Task: estimate the r²SCAN result for Ca5Al5Sn (P-6m2, #187).
Answer: density 2.72 g/cm³, energy above competing phases 26 meV/atom, cohesive energy 3.31 eV/atom and states at Fermi level 0.37 per eV per atom

Q: What does r²SCAN give for TlAlSiO4 (P2_1/c, #14)?
A: The density is 5.10 g/cm³, the energy above competing phases is -36 meV/atom and the cohesive energy is 5.80 eV/atom.